## Hf segregated at the Σ9 (114)[1-10] symmetric tilt grain boundary in bcc Mo, 1 solute atom per 0.84 nm²
RPBE results
remark: the same calculation in r2SCAN missed its lab check
E_seg at the most favorable segregation site, relative to a substitutional site in bulk Mo (negative if bound): -1.23 eV